r2SCAN+rVV10 predicts that Pb2MgSnS5 [Cmc21] has an electrons per atom (filled shells, S 3p) of 4.8 and a band centre from the valence band top (filled shells, S 3p) of -2.54 eV.
r2SCAN predicts that orthorhombic La3Pd3Ga8 [Immm] has a resistivity times mean free path along worst axis of 31.6 ×10⁻¹⁶ Ω m².